Relaxed structures from a DFT study of these cases:
- an N vacancy with added H near the interface of Al2O3 on Al0.25Ga0.75N(0001)
- an N vacancy near the interface of Al2O3 on Al0.25Ga0.75N(0001)

They can include metastable forms and reference structures, such as a clean host or a free molecule. Learned potentials proposed many of the starting structures, and made any amorphous part.

A periodic cell (Al71Ga56H5N74O79, charge -2), relaxed in r2SCAN:
285
Lattice="11.4785 0 0 -0.4415 11.47 0 -0.3357 -0.4538 23.5157" pbc="T T T"
N 3.494 0.893 0.002
N 5.581 3.186 0.024
N 0.799 10.098 0.045
N 8.73 2.406 0.132
N 2.528 4.006 0.107
N 10.953 4.805 0.093
N 7.848 5.506 0.051
N 0.361 1.687 0.177
N 4.714 6.301 0.179
N 6.926 8.599 0.166
N 3.951 9.339 0.234
N 6.543 0.17 0.293
N 1.74 7.089 0.262
N 10.046 7.851 0.311
N 9.116 10.925 0.31
Al 5.181 1.464 0.711
Ga 2.186 2.186 0.714
Ga 10.485 3.015 0.734
Ga 7.357 3.728 0.672
Ga 4.322 4.476 0.748
Ga 2.567 10.63 0.746
Ga 1.223 5.261 0.796
Ga 9.579 6.006 0.8
Ga 6.541 6.769 0.767
Al 3.492 7.581 0.831
Ga 0.36 8.358 0.842
Al 5.67 9.84 0.84
Ga 10.959 11.346 0.794
Al 8.293 0.727 0.862
Ga 8.672 9.095 0.889
N 5.191 1.392 2.646
N 8.263 0.683 2.732
N 2.17 2.168 2.679
N 10.538 2.97 2.684
N 7.419 3.73 2.658
N 4.324 4.495 2.7
N 1.255 5.305 2.744
N 9.629 6.014 2.748
N 6.534 6.796 2.717
N 3.409 7.56 2.715
N 5.674 9.885 2.719
N 2.566 10.668 2.699
N 10.968 11.37 2.732
N 0.41 8.306 2.779
N 8.74 9.087 2.799
Al 6.527 0.174 3.311
Al 3.461 0.93 3.32
Ga 8.755 2.477 3.336
Ga 5.656 3.204 3.29
Ga 2.563 3.972 3.342
Ga 7.849 5.503 3.349
Ga 4.763 6.283 3.349
Ga 3.882 9.364 3.34
Ga 0.387 1.696 3.353
Ga 10.969 4.746 3.377
Al 1.699 7.043 3.375
Ga 10.088 7.806 3.381
Ga 6.966 8.576 3.397
Ga 0.829 10.115 3.396
Ga 9.185 10.888 3.381
N 6.572 0.148 5.189
N 3.443 0.889 5.219
N 5.679 3.229 5.226
N 0.352 1.712 5.301
N 8.82 2.473 5.282
N 2.57 3.96 5.285
N 10.959 4.7 5.328
N 7.842 5.541 5.294
N 4.816 6.307 5.298
N 1.691 7.025 5.268
N 10.068 7.831 5.325
N 7.018 8.545 5.337
N 3.863 9.38 5.281
N 0.866 10.12 5.333
N 9.214 10.821 5.321
Ga 5.236 1.426 5.828
Ga 8.328 0.669 5.896
Al 10.543 2.948 5.941
Ga 7.446 3.725 5.903
Ga 4.343 4.491 5.893
Ga 9.637 6.018 5.924
Al 6.553 6.792 5.907
Ga 3.453 7.578 5.927
Al 8.762 9.074 5.926
Ga 5.657 9.852 5.905
Al 2.593 10.64 5.938
Ga -0.05 -0.092 5.966
Ga 2.149 2.167 5.975
Ga 1.259 5.238 5.966
Ga 0.383 8.323 5.952
N 5.311 1.444 7.712
N 8.37 0.691 7.831
N 10.547 2.896 7.836
N 7.491 3.694 7.844
N 4.297 4.466 7.824
N 6.558 6.779 7.785
N 8.78 9.076 7.814
N 5.612 9.84 7.838
N 2.622 10.616 7.823
N -0.008 -0.07 7.909
N 2.128 2.178 7.933
N 1.295 5.197 7.931
N 9.654 6.003 7.859
N 3.46 7.613 7.869
N 0.389 8.312 7.895
Ga 6.587 0.163 8.436
Al 8.798 2.433 8.441
Ga 5.675 3.203 8.415
Ga 4.775 6.273 8.423
Ga 6.984 8.589 8.443
Al 2.608 3.909 8.532
Ga 10.946 4.703 8.511
Ga 7.872 5.506 8.47
Ga 1.712 7.03 8.529
Ga 10.094 7.786 8.513
Al 3.874 9.379 8.507
Ga 9.247 10.864 8.492
Ga 3.597 0.929 8.617
Al 0.382 1.672 8.559
Ga 0.881 10.104 8.563
N 8.785 2.453 10.317
N 4.761 6.236 10.33
N 6.591 0.123 10.357
N 5.607 3.19 10.354
N 2.658 3.887 10.427
N 7.823 5.492 10.415
N 6.944 8.633 10.371
N 3.833 9.416 10.4
N 9.249 10.836 10.426
N 0.221 1.67 10.466
N 10.892 4.686 10.474
N 1.701 6.993 10.492
N 10.079 7.741 10.458
N 0.892 10.047 10.527
Ga 4.994 1.308 10.734
Ga 7.393 3.652 10.885
Ga 1.277 5.132 10.908
Ga 8.318 0.652 11.02
Al 10.454 2.926 11.031
Al 4.379 4.481 10.984
Ga 6.495 6.806 10.965
Ga 3.499 7.574 11.014
Ga 8.748 9.081 10.986
Al 5.604 9.889 10.969
Ga 0.369 8.254 11.14
Ga -0.038 -0.179 11.171
Ga 2.075 1.9 11.227
Ga 9.552 5.985 11.166
Al 2.545 10.739 11.291
H 4.512 0.113 11.797
H 8.397 0.694 12.559
O 7.358 3.339 12.736
O 4.835 4.799 12.702
O 1.111 5.076 12.741
O 6.594 7.252 12.74
O 5.402 9.755 12.718
O 3.833 7.339 12.823
O 9.038 8.96 12.823
O 4.593 2.185 12.918
O 10.374 3.028 12.868
O 9.015 6.105 13.011
O -0.286 10.767 13.005
O 1.739 2.556 13.098
O 0.204 7.935 13.064
O 2.509 10.607 13.115
Al 5.704 3.409 13.519
Al 8.138 7.635 13.547
Al 8.771 2.855 13.72
Al 0.447 3.659 13.703
Al 5.277 8.159 13.686
Al 4.22 10.651 13.721
Al 0.803 6.443 13.799
Al 3.94 5.847 13.903
Al 10.548 9.249 13.921
Al 3.222 2.364 14.018
Al 1.556 -0.259 14.218
O 8.614 1.31 14.635
O -0.391 5.394 14.638
O 2.326 6.23 14.721
O 5.466 0.373 14.764
O 3.935 3.912 14.839
Al 9.297 5.705 14.798
O 6.942 8.51 14.758
O 4.267 9.261 14.846
O 5.067 6.705 14.959
O 9.561 7.597 15.01
O 0.356 0.827 15.073
O 2.98 0.902 15.065
O 6.529 2.958 15.087
O 8.969 3.947 15.053
O 9.419 10.202 15.114
O 0.692 9.715 15.17
Al 10.095 0.457 15.268
Al 6.948 1.101 15.385
O 0.773 3.402 15.452
O 7.507 5.852 15.542
Al 7.95 9.532 15.826
Al 6.467 7.217 16.013
Al 7.435 4.144 16.169
Al 4.415 0.796 16.283
Al -0.158 4.762 16.369
O 7.205 11.005 16.378
Al 0.498 1.944 16.541
Al 2.278 6.396 16.472
Al 3.996 9.044 16.521
Al 4.301 3.99 16.574
O 10.25 1.282 16.802
O 9.706 5.701 16.85
O 2.462 8.144 16.77
Al 0.951 9.176 16.796
Al 9.611 7.492 16.903
O 6.082 1.339 16.995
O 0.685 6.14 16.997
O 7.953 8.188 17.006
O 3.807 2.371 17.101
O 5.891 4.491 17.247
O 5.271 7.963 17.223
O 10.778 8.791 17.32
O 3.888 10.687 17.256
O 3.233 5.205 17.36
O -0.282 3.417 17.579
O 8.424 3.712 17.67
Al 7.106 0.301 17.887
O 1.469 1.365 17.998
Al 9.551 2.399 17.956
O 1.547 9.855 18.388
O 8.421 1.11 18.645
Al 9.047 5.258 18.56
Al 3.253 2.277 18.776
O 9.7 7.139 18.89
Al 5.039 7.603 18.939
Al 10.24 9.211 18.989
Al 1.483 -0.042 19.108
Al 5.867 4.57 19.063
O 5.854 10.716 19.055
O 2.079 3.614 19.215
O 8.648 10.037 19.208
Al 4.034 10.597 19.165
O -0.666 10.937 19.19
Al 0.243 3.353 19.333
Al 2.897 5.25 19.256
O 3.718 8.754 19.266
O 3.375 0.569 19.448
O 4.633 5.945 19.358
O 1.675 6.592 19.399
Al 9.795 0.393 19.543
O 10.494 2.07 19.494
O 4.773 3.208 19.534
O 10.612 4.849 19.523
Al 1.925 8.396 19.524
O 7.507 5.142 19.584
Al -0.193 6.587 19.676
Al 7.065 9.627 19.702
O 6.476 8.026 19.794
O 0.105 8.451 19.953
O 1.561 -0.31 21.019
O 6.701 2.001 21.209
O 0.526 3.51 21.214
O 3.018 5.05 21.181
O 3.963 10.558 21.169
O 9.262 0.528 21.279
O 2.034 8.621 21.342
O 3.395 2.217 21.432
Al 5.213 2.859 21.413
O 5.782 4.683 21.421
Al 3.17 0.397 21.54
O 8.917 3.777 21.465
Al 7.577 5.057 21.513
O 10.822 6.305 21.454
O 7.199 9.696 21.478
O 8.01 6.857 21.592
O 4.81 7.58 21.589
O 9.996 9.206 21.602
Al 0.457 9.538 21.616
Al 2.221 3.559 21.743
Al 10.58 4.478 21.685
Al 6.613 8.004 21.738
Al 8.323 2.046 21.754
Al 4.456 5.829 21.822
Al 3.662 8.948 21.884
Al 9.623 7.466 22.001
Al 8.721 10.399 22.009
H 0.024 1.21 22.671
H 6.236 -0.301 22.784
H 1.366 6.654 22.757

A periodic cell (Al71Ga56H5N74O79, charge -1, net moment 1 μB), relaxed in r2SCAN:
285
Lattice="11.4785 0 0 -0.4415 11.47 0 -0.3357 -0.4538 23.5157" pbc="T T T"
N 3.495 0.887 0.005
N 5.581 3.179 0.026
N 8.728 2.4 0.139
N 2.531 4.002 0.113
N 10.953 4.799 0.102
N 7.848 5.498 0.057
N 0.802 10.091 0.05
N 0.36 1.683 0.183
N 4.715 6.293 0.189
N 6.926 8.593 0.174
N 3.952 9.331 0.242
N 6.542 0.165 0.301
N 1.741 7.083 0.268
N 10.045 7.845 0.32
N 9.116 10.921 0.318
Al 5.18 1.458 0.716
Ga 2.186 2.18 0.716
Ga 10.482 3.009 0.739
Ga 7.355 3.721 0.678
Ga 4.325 4.467 0.756
Ga 1.224 5.256 0.799
Ga 9.576 6.001 0.805
Ga 6.542 6.764 0.773
Al 3.492 7.574 0.837
Ga 0.361 8.353 0.846
Al 5.671 9.836 0.848
Ga 2.569 10.624 0.751
Ga 10.96 11.34 0.796
Al 8.29 0.721 0.87
Ga 8.671 9.092 0.895
N 8.255 0.68 2.743
N 5.184 1.389 2.654
N 2.164 2.166 2.684
N 10.528 2.968 2.69
N 7.409 3.724 2.67
N 4.324 4.488 2.71
N 1.249 5.303 2.749
N 6.531 6.793 2.725
N 3.407 7.555 2.722
N 5.672 9.885 2.729
N 2.563 10.665 2.706
N 10.962 11.367 2.735
N 9.623 6.011 2.755
N 0.406 8.304 2.784
N 8.736 9.086 2.807
Al 6.518 0.176 3.324
Al 3.455 0.928 3.324
Ga 0.378 1.694 3.347
Ga 8.747 2.473 3.342
Ga 5.649 3.193 3.305
Ga 2.559 3.971 3.338
Ga 4.761 6.277 3.35
Ga 3.881 9.36 3.34
Ga 10.962 4.744 3.376
Ga 7.843 5.498 3.352
Al 1.694 7.042 3.374
Ga 10.083 7.803 3.38
Ga 6.963 8.573 3.4
Ga 0.823 10.113 3.393
Ga 9.179 10.887 3.384
N 6.553 0.158 5.212
N 3.428 0.89 5.228
N 0.334 1.714 5.298
N 8.804 2.472 5.293
N 5.664 3.212 5.252
N 2.562 3.967 5.284
N 10.948 4.701 5.332
N 7.831 5.535 5.301
N 4.812 6.302 5.303
N 1.684 7.029 5.27
N 10.06 7.831 5.327
N 7.013 8.546 5.345
N 3.861 9.379 5.284
N 0.854 10.123 5.334
N 9.201 10.825 5.33
Ga 8.314 0.67 5.905
Ga 5.207 1.416 5.871
Al 10.526 2.95 5.937
Ga 7.43 3.722 5.91
Ga 4.336 4.489 5.893
Ga 9.625 6.019 5.919
Al 6.549 6.792 5.906
Ga 3.451 7.575 5.916
Ga 0.373 8.327 5.942
Al 8.757 9.076 5.925
Ga 5.655 9.854 5.906
Al 2.584 10.635 5.927
Ga -0.061 -0.088 5.959
Ga 2.127 2.176 5.952
Ga 1.247 5.244 5.954
N 8.344 0.692 7.849
N 5.242 1.421 7.781
N 10.52 2.901 7.839
N 4.286 4.466 7.833
N 6.555 6.781 7.789
N 8.781 9.083 7.817
N 5.62 9.845 7.845
N 2.619 10.598 7.812
N -0.017 -0.059 7.912
N 2.085 2.212 7.908
N 7.46 3.686 7.857
N 1.279 5.216 7.93
N 9.639 6.008 7.86
N 3.464 7.608 7.864
N 0.381 8.322 7.89
Al 8.773 2.436 8.444
Ga 5.647 3.188 8.439
Ga 4.778 6.27 8.413
Ga 6.991 8.59 8.437
Ga 6.564 0.166 8.469
Al 0.361 1.688 8.535
Al 2.587 3.931 8.491
Ga 10.928 4.71 8.494
Ga 7.86 5.5 8.469
Ga 1.709 7.05 8.503
Ga 10.091 7.789 8.506
Al 3.888 9.369 8.477
Ga 0.878 10.113 8.541
Ga 9.238 10.87 8.489
Ga 3.504 0.923 8.628
N 8.771 2.458 10.323
N 4.778 6.222 10.328
N 6.597 0.125 10.401
N 5.577 3.16 10.372
N 2.632 3.939 10.418
N 7.821 5.485 10.419
N 6.975 8.634 10.369
N 3.895 9.377 10.378
N 9.278 10.852 10.43
N 0.231 1.706 10.473
N 10.882 4.699 10.462
N 1.716 7.034 10.475
N 10.103 7.753 10.457
N 0.945 10.087 10.513
Ga 4.995 1.27 10.923
Ga 7.366 3.646 10.899
Ga 1.234 5.217 10.886
Ga 8.335 0.657 11.036
Al 10.421 2.951 11.036
Al 4.392 4.484 10.982
Ga 6.515 6.811 10.96
Ga 3.527 7.56 10.986
Ga 8.775 9.092 10.986
Al 5.649 9.879 10.969
Ga 0.385 8.287 11.137
Ga -0.01 -0.169 11.17
Ga 1.929 2.284 11.197
Ga 9.548 5.997 11.164
Al 2.663 10.627 11.21
H 2.54 0.876 11.534
H 8.436 0.706 12.571
O 7.318 3.335 12.746
O 4.779 4.775 12.717
O 1.101 5.096 12.712
O 6.619 7.282 12.73
O 5.413 9.818 12.717
O 3.874 7.407 12.798
O 9.073 8.967 12.821
O 4.595 2.112 12.868
O 10.364 3.041 12.865
O 9.029 6.107 13.008
O 2.611 10.651 13.032
O -0.227 10.763 12.99
O 1.751 2.615 13.091
O 0.236 7.942 13.057
Al 8.172 7.642 13.547
Al 5.66 3.383 13.577
Al 8.745 2.852 13.727
Al 0.422 3.704 13.721
Al 5.329 8.207 13.687
Al 3.972 5.942 13.846
Al 0.82 6.446 13.799
Al 4.252 10.666 13.776
Al 10.58 9.248 13.925
Al 3.228 2.304 14.015
Al 1.154 11.191 14.215
O 8.644 1.298 14.634
O -0.37 5.367 14.615
O 2.372 6.198 14.682
O 5.497 0.398 14.787
O 4.05 3.739 14.842
Al 9.313 5.699 14.802
O 6.973 8.526 14.751
O 5.099 6.726 14.935
O 4.302 9.271 14.862
O 3.007 0.835 15.037
O 9.593 7.59 15
O 0.396 0.818 15.066
O 6.595 2.931 15.092
O 8.991 3.946 15.05
O 0.736 9.691 15.149
O 9.456 10.204 15.109
Al 10.13 0.461 15.263
Al 6.992 1.097 15.416
O 0.801 3.394 15.449
O 7.523 5.847 15.544
Al 7.987 9.538 15.832
Al 6.5 7.223 16.014
Al 7.462 4.136 16.177
Al 4.449 0.784 16.314
Al -0.134 4.757 16.373
Al 2.325 6.379 16.444
O 7.233 11.004 16.39
Al 0.525 1.939 16.549
Al 4.027 9.037 16.541
Al 4.329 3.932 16.586
O 2.499 8.128 16.742
O 10.278 1.288 16.794
O 9.735 5.692 16.836
Al 0.978 9.148 16.787
O 0.713 6.165 16.922
Al 9.64 7.482 16.904
O 6.109 1.334 17.019
O 7.98 8.181 16.992
O 3.809 2.325 17.119
O 5.912 4.458 17.245
O 5.3 7.95 17.223
O 3.247 5.163 17.328
O 10.798 8.79 17.308
O 3.914 10.677 17.268
O -0.248 3.417 17.582
O 8.455 3.707 17.67
Al 7.131 0.291 17.908
O 1.489 1.344 17.996
Al 9.578 2.393 17.96
O 1.561 9.83 18.377
O 8.451 1.106 18.647
Al 9.062 5.252 18.561
Al 3.262 2.257 18.798
O 9.717 7.13 18.874
Al 5.056 7.589 18.942
Al 10.258 9.209 18.98
Al 1.501 -0.063 19.105
Al 5.879 4.557 19.065
O 5.874 10.704 19.067
O 2.09 3.603 19.216
O 8.663 10.027 19.205
Al 4.056 10.582 19.187
O -0.651 10.929 19.184
Al 0.258 3.355 19.344
Al 2.909 5.236 19.251
O 4.638 5.93 19.333
O 3.731 8.74 19.256
O 1.677 6.576 19.374
O 3.387 0.547 19.457
O 10.52 2.063 19.495
O 4.78 3.198 19.533
O 10.625 4.848 19.518
Al 1.936 8.38 19.525
Al 9.817 0.388 19.554
O 7.519 5.134 19.581
Al -0.189 6.583 19.691
Al 7.085 9.612 19.71
O 6.489 8.013 19.798
O 0.113 8.441 19.953
O 1.571 -0.329 21.018
O 6.707 1.994 21.21
O 0.534 3.516 21.22
O 3.027 5.045 21.177
O 3.972 10.541 21.175
O 9.273 0.523 21.284
O 2.043 8.601 21.343
O 3.397 2.208 21.428
Al 5.219 2.851 21.417
O 5.786 4.678 21.417
Al 3.176 0.384 21.543
O 8.923 3.769 21.468
Al 7.583 5.05 21.515
O 10.822 6.298 21.46
O 7.213 9.684 21.484
O 8.015 6.847 21.598
O 4.816 7.567 21.589
O 10.005 9.199 21.609
Al 0.465 9.525 21.621
Al 2.228 3.556 21.749
Al 10.584 4.471 21.699
Al 6.619 7.995 21.745
Al 8.327 2.039 21.76
Al 4.461 5.818 21.835
Al 3.667 8.933 21.894
Al 9.625 7.462 22.011
Al 8.73 10.393 22.017
H 0.021 1.206 22.677
H 6.237 -0.307 22.791
H 1.368 6.649 22.763

A periodic cell (Al71Ga56H5N74O79, charge +2), relaxed in r2SCAN:
285
Lattice="11.4785 0 0 -0.4415 11.47 0 -0.3357 -0.4538 23.5157" pbc="T T T"
N 3.488 0.883 0.02
N 5.574 3.173 0.038
N 2.527 3.997 0.132
N 10.945 4.79 0.122
N 7.838 5.49 0.067
N 0.801 10.086 0.067
N 0.352 1.677 0.201
N 8.716 2.393 0.154
N 4.708 6.287 0.209
N 6.913 8.588 0.193
N 6.529 0.156 0.323
N 1.729 7.075 0.286
N 10.036 7.841 0.335
N 3.941 9.322 0.265
N 9.112 10.918 0.342
Al 5.171 1.452 0.729
Ga 2.175 2.174 0.722
Ga 10.468 2.998 0.749
Ga 7.345 3.714 0.685
Ga 4.321 4.459 0.769
Ga 1.214 5.249 0.809
Ga 9.563 5.995 0.809
Ga 6.535 6.757 0.784
Ga 2.561 10.618 0.765
Ga 10.955 11.333 0.812
Al 8.275 0.714 0.883
Al 3.479 7.566 0.852
Ga 0.35 8.348 0.856
Ga 8.659 9.088 0.903
Al 5.658 9.83 0.868
N 5.158 1.38 2.678
N 2.14 2.153 2.702
N 10.501 2.954 2.705
N 7.387 3.713 2.686
N 4.305 4.479 2.732
N 6.51 6.786 2.743
N 3.385 7.547 2.743
N 2.54 10.655 2.73
N 8.224 0.671 2.765
N 1.225 5.29 2.764
N 9.597 5.999 2.764
N 0.381 8.295 2.802
N 8.707 9.079 2.821
N 5.643 9.879 2.758
N 10.938 11.358 2.758
Al 6.488 0.169 3.34
Al 3.429 0.917 3.332
Ga 0.351 1.687 3.346
Ga 8.721 2.462 3.349
Ga 5.63 3.18 3.31
Ga 2.535 3.96 3.329
Ga 4.74 6.271 3.349
Ga 10.933 4.73 3.37
Ga 7.819 5.486 3.35
Al 1.669 7.029 3.372
Ga 10.051 7.792 3.37
Ga 6.936 8.568 3.404
Ga 3.853 9.35 3.352
Ga 0.797 10.104 3.396
Ga 9.148 10.88 3.384
N 6.5 0.153 5.25
N 3.388 0.873 5.263
N 0.296 1.704 5.314
N 8.766 2.454 5.316
N 5.635 3.193 5.276
N 2.529 3.95 5.29
N 10.905 4.679 5.336
N 7.795 5.519 5.309
N 4.779 6.295 5.319
N 1.649 7.011 5.278
N 10.009 7.816 5.326
N 3.815 9.366 5.321
N 9.151 10.821 5.342
N 6.967 8.546 5.364
N 0.811 10.11 5.356
Ga 11.362 -0.098 5.941
Ga 8.266 0.66 5.915
Ga 5.162 1.414 5.875
Ga 2.079 2.17 5.919
Al 10.484 2.933 5.942
Ga 7.403 3.711 5.911
Ga 4.305 4.478 5.863
Ga 1.199 5.221 5.92
Ga 9.587 6.001 5.904
Al 6.522 6.785 5.891
Ga 3.411 7.556 5.911
Ga 0.318 8.302 5.901
Al 8.716 9.069 5.916
Ga 5.61 9.843 5.918
Al 2.534 10.614 5.928
N 5.145 1.43 7.843
N 4.256 4.457 7.811
N 6.533 6.783 7.787
N 8.733 9.08 7.821
N -0.091 -0.07 7.906
N 8.255 0.68 7.885
N 2.045 2.201 7.929
N 10.48 2.866 7.865
N 7.426 3.671 7.879
N 1.223 5.175 7.902
N 9.598 5.978 7.856
N 3.408 7.582 7.896
N 0.311 8.286 7.853
N 5.546 9.843 7.888
N 2.545 10.597 7.878
Ga 4.774 6.242 8.348
Ga 5.62 3.217 8.433
Ga 1.614 7.001 8.428
Ga 6.95 8.591 8.416
Ga 6.475 0.171 8.479
Ga 3.392 0.927 8.463
Al 0.316 1.656 8.534
Al 8.731 2.414 8.467
Al 2.56 3.95 8.458
Ga 10.881 4.681 8.488
Ga 7.828 5.492 8.465
Ga 10.024 7.76 8.478
Al 3.82 9.345 8.497
Ga 0.754 10.065 8.473
Ga 9.164 10.868 8.493
N 4.828 6.169 10.294
N 6.355 0.191 10.443
N 8.763 2.416 10.366
N 5.586 3.221 10.377
N 2.65 3.965 10.372
N 7.785 5.498 10.426
N 1.622 6.951 10.415
N 10.018 7.709 10.432
N 6.948 8.674 10.364
N 3.87 9.23 10.399
N 0.666 9.96 10.432
N 9.166 10.88 10.45
N 0.344 1.639 10.494
N 10.843 4.649 10.47
Ga 3.455 7.343 10.679
H 1.585 10.268 10.746
Ga 7.385 3.668 10.92
Ga 1.192 5.127 10.873
Al 5.619 9.883 10.898
Ga 4.944 1.492 10.968
Ga 2.164 2.177 11.033
Al 10.457 2.885 11.046
Al 4.381 4.498 10.986
Ga 6.515 6.852 10.966
Ga 8.752 9.09 10.987
Ga 8.206 0.66 11.078
Ga 0.274 8.164 11.117
Ga -0.118 -0.182 11.2
Ga 9.511 5.963 11.167
Al 3.403 9.347 12.184
H 8.15 0.582 12.613
O 4.713 4.813 12.746
O 1.181 4.982 12.707
O 6.56 7.438 12.726
O 3.683 7.63 12.67
O 5.087 9.921 12.681
O 7.32 3.356 12.758
O 9.073 8.956 12.81
O 4.705 1.989 12.859
O 10.406 2.957 12.868
O 1.873 2.406 12.965
O 8.971 6.107 13.002
O 0.251 7.861 13.016
O 2.555 10.571 13.044
O -0.259 10.722 12.984
Al 5.689 3.373 13.646
Al 8.169 7.651 13.558
Al 0.51 3.563 13.658
Al 3.984 6.136 13.744
Al 8.761 2.87 13.754
Al 0.836 6.36 13.774
Al 5.439 8.408 13.828
Al 3.291 2.211 14.004
Al 10.562 9.168 13.962
Al 4.051 10.969 14.08
Al 1.096 11.102 14.187
O 8.73 1.296 14.614
O -0.364 5.32 14.56
O 2.431 6.22 14.609
O 4.166 3.54 14.844
Al 9.341 5.712 14.797
O 7.005 8.632 14.772
O 5.641 0.475 14.924
O 3.193 0.641 14.918
O 5.098 6.89 14.853
O 4.299 9.405 14.918
O 9.619 7.613 14.966
O 0.495 0.791 15.084
O 6.707 2.936 15.108
O 9.023 3.972 15.051
O 0.716 9.599 15.108
O 9.492 10.216 15.114
Al 10.206 0.467 15.262
O 0.909 3.355 15.383
Al 7.142 1.148 15.516
O 7.51 5.882 15.499
Al 8.05 9.588 15.896
Al 6.544 7.265 16.048
Al 7.51 4.169 16.196
Al -0.094 4.767 16.318
Al 2.376 6.393 16.392
Al 4.653 0.829 16.485
O 7.326 11.056 16.47
Al 0.586 1.953 16.571
Al 4.361 3.904 16.589
Al 4.052 9.075 16.624
O 2.545 8.138 16.7
O 10.335 1.326 16.77
O 9.756 5.701 16.788
O 0.734 6.227 16.769
Al 0.983 9.095 16.772
Al 9.673 7.476 16.925
O 8.003 8.171 16.974
O 6.253 1.416 17.133
O 3.847 2.296 17.137
O 5.94 4.465 17.229
O 5.327 7.952 17.225
O 3.265 5.149 17.257
O 10.794 8.809 17.299
O 4.013 10.715 17.337
O -0.161 3.446 17.541
O 8.512 3.723 17.666
Al 7.229 0.316 18.013
O 1.555 1.333 17.982
Al 9.649 2.416 17.968
O 1.576 9.81 18.34
Al 9.086 5.263 18.568
O 8.545 1.153 18.699
Al 3.282 2.253 18.832
O 9.73 7.117 18.847
Al 5.078 7.589 18.961
Al 10.289 9.243 18.98
Al 1.549 -0.075 19.094
Al 5.896 4.557 19.068
O 5.935 10.726 19.132
O 2.123 3.619 19.19
O 3.754 8.754 19.232
O 8.692 10.041 19.199
O -0.609 10.946 19.175
Al 0.306 3.406 19.343
Al 2.926 5.246 19.251
O 4.646 5.927 19.292
O 1.68 6.58 19.321
Al 4.122 10.593 19.272
O 3.418 0.537 19.479
O 10.62 2.086 19.48
O 4.799 3.194 19.526
O 10.656 4.864 19.479
Al 1.951 8.383 19.52
Al 9.897 0.428 19.597
O 7.535 5.134 19.575
Al -0.184 6.592 19.705
Al 7.134 9.602 19.744
O 6.511 8.014 19.807
O 0.122 8.442 19.947
O 1.594 -0.348 21.015
O 6.713 1.988 21.215
O 0.559 3.562 21.218
O 3.037 5.056 21.173
O 3.989 10.529 21.206
O 9.319 0.536 21.309
O 2.055 8.585 21.338
O 3.398 2.214 21.423
Al 5.228 2.85 21.422
O 5.79 4.681 21.411
O 8.936 3.767 21.468
Al 7.59 5.047 21.518
O 10.813 6.294 21.461
O 7.249 9.672 21.51
Al 3.179 0.383 21.563
O 8.018 6.843 21.61
O 4.82 7.561 21.587
O 10.025 9.2 21.62
Al 0.478 9.519 21.633
Al 10.591 4.468 21.729
Al 8.33 2.038 21.774
Al 2.242 3.57 21.77
Al 6.625 7.991 21.767
Al 4.466 5.814 21.86
Al 3.668 8.918 21.921
Al 9.625 7.464 22.025
Al 8.756 10.4 22.041
H 0.008 1.196 22.695
H 6.223 -0.318 22.813
H 1.359 6.643 22.78
